When an In atom (bonded to 5 O; 2.73 Å from the defect) at an O vacancy holding two H (charge +2; as one H on metal and a hydroxyl; the missing O was bonded to 2 In, 1 Ga and 1 Zn; nearest metals Zn at 2.0 Å, In at 2.2 Å, In at 2.3 Å, Ga at 2.5 Å and In at 3.4 Å) in a-In–Ga–Zn–O with cation ratio In:Ga:Zn = 1:2:1 is calculated with r2SCAN (remark: such values missed their lab check, which had only other elements; a learned potential made the glass), the quadrupole coupling constant C_Q of ¹¹⁵In is 92 MHz and the ηQ is 0.81.